Computed values

An O atom (bonded to 1 In, 1 Ga and 1 Zn; 3.29 Å from the defect) at an O vacancy holding one H (charge -1; as H on metal; the missing O was bonded to 2 In and 2 Zn; nearest metals Zn at 1.9 Å, In at 2.0 Å, In at 2.5 Å, Zn at 2.8 Å and In at 3.5 Å) in a-InGaZnO$_4$ (cooling rate 270 K/ps) was studied in r²SCAN (remark: such values missed their lab check; a learned potential made the glass; metals trap two of the electrons, and in HSE06 such forms are almost never as stable as charge +1; includes a lasting rearrangement of the glass), where its ¹⁷O C_Q equals 5.18 MHz and its asymmetry parameter of the nuclear quadrupole interaction equals 0.70.